Computed values

Within r2SCAN+rVV10, TaF5 adsorbed on the clean W(110) surface (associative (non-dissociative) adsorption at 0.88 nm⁻²) (remark: at best metastable, as a reacted form is lower in r2SCAN+rVV10) is found to have a net Bader charge on the adsorbate of -1.02 e and a work function change on adsorption of 0.57 eV.

A C_O center in cuprite Cu2O was studied in HSE06 (remark: a charge may not be stable), where its highest stable charge equals 1 e.

Within r2SCAN with HSE06 band edges, S on O's site in HfSiO4 [I41/amd] (remark: an unsure finite-size correction; such peaks were too low in GaN) is found to have an emission peak if radiative (electron capture at charge +4) of 2.68 eV.

a 4-atom nickel cluster supported on bare β-Mo2N(001) (before reaction with the surface) was studied in r2SCAN+rVV10 (remark: this method missed its lab check; the slab's magnetism may be an artefact), where its energy of the heaped or upright form less the flat-lying form equals 1.40 eV.